r2SCANh run on Au2MgS3SeSi (space group Cm) finished: energy at which optical absorption first reaches 10 per micrometre = 2.901 eV, R(589 nm) = 22.29 %, index of refraction at 589 nm = 2.788, imaginary part of the refractive index at 589 nm = 0.000, index of refraction at 193 nm = 2.192, imaginary part of the refractive index at 193 nm = 1.576
HSE06 run on ordered In0.25Ga0.75P0.25Sb0.75 (space group Amm2), -3% biaxial strain parallel to (100) finished: energy at which optical absorption first reaches 10 per micrometre = 2.073 eV, R(589 nm) = 38.84 %, index of refraction at 589 nm = 4.242, index of refraction at 193 nm = 1.172, imaginary part of the refractive index at 193 nm = 2.715
r²SCAN run on BaZn2As2 (space group P-3m1), +2% biaxial strain in the (0001) plane finished: energy at which optical absorption first reaches 10 per micrometre = 1.714 eV, R(589 nm) = 41.24 %, index of refraction at 589 nm = 4.079, index of refraction at 193 nm = 1.203, imaginary part of the refractive index at 193 nm = 2.323
LAK run on Ag2Rb2Se4Zr (space group C222) finished: energy at which optical absorption first reaches 10 per micrometre = 3.042 eV, R(589 nm) = 18.14 %, index of refraction at 589 nm = 2.483, imaginary part of the refractive index at 589 nm = 0.000, index of refraction at 193 nm = 1.920, imaginary part of the refractive index at 193 nm = 1.097